DFT results

Q: What does HSE06 ΔSCF on r2SCAN+rVV10 geometries give for a Cl atom (bonded to Si, and to Hf of the surface; accepting an H bond from O) of intact adsorbed SiMe3Cl on hydroxylated monoclinic HfO2(-111) slab carrying 2.3 terminal OH groups, 2.3 bridging OH groups and 2.3 H2O molecules per square nanometer of surface (coverage = 0.76/nm2) (remark: not checked against measurements)?
A: The Cl 2p3/2 core-electron binding energy (CEBE) shift referenced to Cl attached to Si in an isolated Si(CH3)3Cl molecule is -0.32 eV.